Co2Be (I4/mmm), (102) surface by r²SCAN → E$_{surf}$ 2.6 J m⁻²
La$_{2}$Cu$_{2}$In (111) surface (P4/mbm) by r²SCAN → E$_{surf}$ 1.0 J m⁻²
BaPb$_{7}$Zr$_{4}$Ti$_{4}$O$_{24}$ (001) surface (Fmm2) by r²SCAN (remark: may be polar) → E$_{surf}$ 0.9 J m⁻²
NiAs-type vanadium phosphide (10$\bar{1}$1) surface by r2SCAN+rVV10 → E$_{surf}$ 2.4 J m⁻²
MgHf$_{5}$N$_{5}$ (201) surface (C2/m) by r²SCAN → E$_{surf}$ 2.1 J m⁻²
Nb4CuSi (P4/mcc), (332) surface by r²SCAN → E$_{surf}$ 2.4 J m⁻²
ScSb15Br48 (Cm), (001) surface by r2SCAN+rVV10 → E$_{surf}$ 0.1 J m⁻²
Zr$_{3}$Ga$_{2}$ (211) surface (P4/mbm) by r²SCAN → E$_{surf}$ 1.8 J m⁻²
Hf$_{2}$Ni$_{3}$Al$_{5}$ (011) surface (Cmc2$_{1}$), treated as non-magnetic by r²SCAN → E$_{surf}$ 2.0 J m⁻²
BaMg$_{17}$Zn$_{18}$Se$_{18}$S$_{18}$ (11$\bar{2}$0) surface (P3m1) by r²SCAN (remark: perhaps lowered by a distortion) → E$_{surf}$ 0.5 J m⁻²
HfTi5N5 (C2/m), (201) surface by r²SCAN → E$_{surf}$ 2.1 J m⁻²
ZrTiTe$_{4}$ (001) surface (P2/m) by r2SCAN+D4 → E$_{surf}$ 0.1 J m⁻²